First-principles data

amorphous La35Al33Hf32 oxide
functional: r²SCAN+rVV10
remark: a learned potential made the glass
ion-clamped dielectric constant: 3.79
ε_static: 18.5

Al₂₈.₈La₁₁.₂O₆₀ glass
functional: r²SCAN+rVV10
remark: a learned potential made the glass
ion-clamped dielectric constant: 3.27
ε_static: 13.3

BN:H glass (51 at.% B, 21 at.% N and 28 at.% H, mass density 2.017 g cm⁻³)
functional: r²SCAN+rVV10
remark: a learned potential made the glass
ion-clamped dielectric constant: 4.98
ε_static: 6.58

Ti₁₆Ta₈.₃Zr₇.₇O₆₈.₁ glass
functional: r²SCAN+rVV10
remark: a learned potential made the glass
ion-clamped dielectric constant: 5.03
ε_static: 24.0